DFT results

1. an O vacancy in amorphous In-Zn oxide (In:Zn = 1:1), mean over samples: HSE06 + transition-state theory with r²SCAN prefactors (remark: a learned potential made the glass; not checked against measurements) common logarithm of the defect's effective diffusion coefficient in cm² s⁻¹, 100 °C, E_F = E_C, trapping at charge 0 included -18.6, common logarithm of the defect's effective diffusion coefficient in cm² s⁻¹, 200 °C, E_F = E_C, trapping at charge 0 included -15.1, common logarithm of the defect's effective diffusion coefficient in cm² s⁻¹, 300 °C, E_F = E_C, trapping at charge 0 included -12.9, common logarithm of the defect's effective diffusion coefficient in cm² s⁻¹, 400 °C, E_F = E_C, trapping at charge 0 included -11.3
2. interstitial molecular O2 in amorphous InGaZnO4 quenched at 270 K/ps, charge -1, as a superoxide ion, with O bonded to In at 2.25 Å, and O bonded to Zn at 2.19 Å, Zn at 2.42 Å: r2SCAN meta-GGA (remark: a learned potential made the glass) r(O–O) 1.329 angstrom, harmonic wavenumber of the highest localised defect vibration (host immobilised) 1167 cm⁻¹, average net Bader charge on that O -0.39 e